Crystal  Symmetry  Theory  Result
Mg3(AsO4)2  P2_1/c, no. 14  r2SCAN  electric field gradient Vzz at As -3.45 ×10²¹ V/m²; EFG asymmetry parameter η at the As site 0.76; magnitude of e²qQ/h at the As site 25.9 MHz; highest ν_NQR(As) 14.2 MHz
Rb3NaU2Se6  C2/m, no. 12  r2SCAN+rVV10  electric field gradient Vzz at Na 0.30 ×10²¹ V/m²; EFG asymmetry parameter η at the Na site 0.37; magnitude of e²qQ/h at the Na site 0.751 MHz; highest ν_NQR(Na) 0.384 MHz
CaTi4S8  C2/m, no. 12  r2SCAN  electric field gradient Vzz at Ca -2.86 ×10²¹ V/m²; EFG asymmetry parameter η at the Ca site 0.13; magnitude of e²qQ/h at the Ca site 2.82 MHz; highest ν_NQR(Ca) 0.603 MHz
BiSeCl  Pnma, no. 62  r2SCAN+rVV10  electric field gradient Vzz at Bi -36.8 ×10²¹ V/m²; EFG asymmetry parameter η at the Bi site 0.35; magnitude of e²qQ/h at the Bi site 375 MHz; highest ν_NQR(Bi) 61.9 MHz; electric field gradient Vzz at Se -7.25 ×10²¹ V/m²; EFG asymmetry parameter η at the Se site 0.83
VOBrCl  C2, no. 5  r2SCAN+U+rVV10  electric field gradient Vzz at Cl -11.9 ×10²¹ V/m²; EFG asymmetry parameter η at the Cl site 0.24; magnitude of e²qQ/h at the Cl site 23.4 MHz; highest ν_NQR(Cl) 11.8 MHz
TmAgTe2  P-3m1  r2SCAN+rVV10  electric field gradient Vzz at Ag 0.06 ×10²¹ V/m²; EFG asymmetry parameter η at the Ag site 0.00; electric field gradient Vzz at Te -0.40 ×10²¹ V/m²; EFG asymmetry parameter η at the Te site 0.00
La12MgNi6  Im-3, no. 204  r2SCAN  electric field gradient Vzz at La -6.61 ×10²¹ V/m²; EFG asymmetry parameter η at the La site 0.26; magnitude of e²qQ/h at the La site 32.9 MHz; highest ν_NQR(La) 7.01 MHz; electric field gradient Vzz at Mg 0.00 ×10²¹ V/m²; electric field gradient Vzz at Ni 6.71 ×10²¹ V/m²
V4SiSb2  I4/mcm, no. 140  r2SCAN  electric field gradient Vzz at V 2.03 ×10²¹ V/m²; EFG asymmetry parameter η at the V site 0.56; magnitude of e²qQ/h at the V site 2.55 MHz; highest ν_NQR(V) 0.528 MHz; electric field gradient Vzz at Si 2.44 ×10²¹ V/m²; EFG asymmetry parameter η at the Si site 0.00
Ba3InB9O18  P63/m  r2SCAN  electric field gradient Vzz at In -2.98 ×10²¹ V/m²; EFG asymmetry parameter η at the In site 0.00; magnitude of e²qQ/h at the In site 55.6 MHz; highest ν_NQR(In) 9.27 MHz
BaLaAu  Cmcm  r2SCAN  electric field gradient Vzz at Ba -2.42 ×10²¹ V/m²; EFG asymmetry parameter η at the Ba site 0.55; magnitude of e²qQ/h at the Ba site 13.8 MHz; highest ν_NQR(Ba) 7.23 MHz; electric field gradient Vzz at La 11.8 ×10²¹ V/m²; EFG asymmetry parameter η at the La site 0.33
VSi2O6  C2/c, no. 15  r2SCAN+U  electric field gradient Vzz at V 10.1 ×10²¹ V/m²; EFG asymmetry parameter η at the V site 0.33; magnitude of e²qQ/h at the V site 12.7 MHz; highest ν_NQR(V) 2.70 MHz; electric field gradient Vzz at Si 1.89 ×10²¹ V/m²; EFG asymmetry parameter η at the Si site 0.06
RhAsO4  Cmmm, no. 65  r2SCAN  electric field gradient Vzz at Rh 2.42 ×10²¹ V/m²; EFG asymmetry parameter η at the Rh site 0.09; electric field gradient Vzz at As -9.04 ×10²¹ V/m²; EFG asymmetry parameter η at the As site 0.32; magnitude of e²qQ/h at the As site 68.0 MHz; highest ν_NQR(As) 34.6 MHz
SrBi2TiO6  R3, no. 146  r2SCAN  electric field gradient Vzz at Sr 7.83 ×10²¹ V/m²; EFG asymmetry parameter η at the Sr site 0.00; magnitude of e²qQ/h at the Sr site 57.8 MHz; highest ν_NQR(Sr) 9.63 MHz; electric field gradient Vzz at Ti 2.97 ×10²¹ V/m²; EFG asymmetry parameter η at the Ti site 0.00
RbPtUSe3  Cmcm, no. 63  r2SCAN+rVV10  electric field gradient Vzz at Rb 2.47 ×10²¹ V/m²; EFG asymmetry parameter η at the Rb site 0.27; magnitude of e²qQ/h at the Rb site 7.97 MHz; highest ν_NQR(Rb) 4.04 MHz
CsTlGeO2Se  P-1, no. 2  r2SCAN+rVV10  electric field gradient Vzz at Ge 11.0 ×10²¹ V/m²; EFG asymmetry parameter η at the Ge site 0.70; magnitude of e²qQ/h at the Ge site 52.2 MHz; highest ν_NQR(Ge) 8.34 MHz; electric field gradient Vzz at Se 32.4 ×10²¹ V/m²; EFG asymmetry parameter η at the Se site 0.21
YCuZnGa2  I-4m2, no. 119  r2SCAN  electric field gradient Vzz at Y 3.01 ×10²¹ V/m²; EFG asymmetry parameter η at the Y site 0.00; electric field gradient Vzz at Cu -1.06 ×10²¹ V/m²; EFG asymmetry parameter η at the Cu site 0.00; magnitude of e²qQ/h at the Cu site 5.65 MHz; highest ν_NQR(Cu) 2.82 MHz
MgSc5N6  C2/m, no. 12  r2SCAN  electric field gradient Vzz at Mg 0.10 ×10²¹ V/m²; EFG asymmetry parameter η at the Mg site 0.43; magnitude of e²qQ/h at the Mg site 0.484 MHz; highest ν_NQR(Mg) 0.140 MHz
YMn2Si2  I4/mmm, no. 139  r2SCAN  electric field gradient Vzz at Si 1.93 ×10²¹ V/m²; EFG asymmetry parameter η at the Si site 0.00
Mg6Ga3Sn  P2_1/c, no. 14  r2SCAN  electric field gradient Vzz at Sn 17.2 ×10²¹ V/m²; EFG asymmetry parameter η at the Sn site 0.29
CaLa2Ru  R-3m, no. 166  r2SCAN  electric field gradient Vzz at Ca 1.03 ×10²¹ V/m²; EFG asymmetry parameter η at the Ca site 0.00; magnitude of e²qQ/h at the Ca site 1.02 MHz; highest ν_NQR(Ca) 0.218 MHz; electric field gradient Vzz at La 1.47 ×10²¹ V/m²; EFG asymmetry parameter η at the La site 0.00
FeNiAs  P4/nmm, no. 129  r2SCAN  electric field gradient Vzz at Fe 3.14 ×10²¹ V/m²; EFG asymmetry parameter η at the Fe site 0.00; electric field gradient Vzz at Ni -1.62 ×10²¹ V/m²; EFG asymmetry parameter η at the Ni site 0.00; magnitude of e²qQ/h at the Ni site 6.35 MHz; highest ν_NQR(Ni) 3.17 MHz
Al2Sn(BO3)2F2  I4_1/amd, no. 141  r2SCAN  electric field gradient Vzz at Al -1.52 ×10²¹ V/m²; EFG asymmetry parameter η at the Al site 0.00; magnitude of e²qQ/h at the Al site 5.39 MHz; highest ν_NQR(Al) 1.62 MHz; electric field gradient Vzz at Sn -21.0 ×10²¹ V/m²; EFG asymmetry parameter η at the Sn site 0.32
KAg2F3  Cmc21  r2SCAN  electric field gradient Vzz at K 1.17 ×10²¹ V/m²; EFG asymmetry parameter η at the K site 0.03; magnitude of e²qQ/h at the K site 1.70 MHz; highest ν_NQR(K) 0.852 MHz; electric field gradient Vzz at Ag -8.19 ×10²¹ V/m²; EFG asymmetry parameter η at the Ag site 0.86
C15H13ClN2S  P-1, no. 2  r2SCAN+rVV10  electric field gradient Vzz at S -27.0 ×10²¹ V/m²; EFG asymmetry parameter η at the S site 0.64; magnitude of e²qQ/h at the S site 45.3 MHz; highest ν_NQR(S) 24.1 MHz; electric field gradient Vzz at Cl 34.3 ×10²¹ V/m²; EFG asymmetry parameter η at the Cl site 0.12